DFT results

LDA run on Al2PAs (R-3m), (11-20) surface, 7.2 Å film finished: E_vac − EF = 5.0 eV